First-principles data

triclinic Ba8Cu3Pd3Zn2 (P1) by hybrid DFT (HSE06) => heat of formation -0.31 eV per atom
tetragonal Cs4RbCuO2Se (P4/mmm) by SevenNet-l3i5 (machine-learned potential) => heat of formation -1.04 eV per atom
orthorhombic CsRbNiCl5 (Imm2) by WC (remark: doubtful: it includes the strain energy of another functional's geometry) => heat of formation -1.44 eV per atom
VPdCoNi (Pmmm) by DFT (LDA) => heat of formation -0.18 eV per atom
NiLi2Mn2O6 (R3) by hybrid DFT (HSE06) (remark: doubtful: it includes the strain energy of another functional's geometry) => heat of formation -1.80 eV per atom
orthorhombic Ba3Sr3Zn2CdSn3 (Imm2) by hybrid DFT (HSE06) => heat of formation -0.52 eV per atom
RbK4CuSb2 (R-3m) by PET-MAD-S 1.6 (machine-learned potential) => heat of formation -0.50 eV per atom
rhombohedral Ti3NbCo4 (R-3m) by DFT (r2SCAN) (remark: doubtful) => heat of formation -0.35 eV per atom